DFT-PBE predicts that orthorhombic UTaN3 [Pnma] has a total magnetic moment per atom of 0.00 μB/atom.
DFT (r2SCAN) gives cubic Ti4H3 [P-43m] a total magnetic moment per atom of 0.00 μB/atom.